As measured, LiNbO3 (R3c) has a formation enthalpy of -1338 kJ/mol.
Task: estimate the MACE-MPA-0+D3(BJ) (machine-learned potential) result for ilmenite-type lithium metaniobate (R-3).
Answer: E_form -2.65 eV per atom

Q: What does PBE give for Cs2AgBiIBr5 (I4mm) (remark: doubtful: it includes the strain energy of another functional's geometry)?
A: The E_form is -1.17 eV per atom.

Task: estimate the WC result for HfIr3CoRh2As4 (Pm) (remark: doubtful: it includes the strain energy of another functional's geometry).
Answer: E_form -0.32 eV per atom

Task: estimate the PBE result for tantalum digermanide (P6_222) (remark: doubtful: it includes the strain energy of another functional's geometry).
Answer: E_form -0.16 eV per atom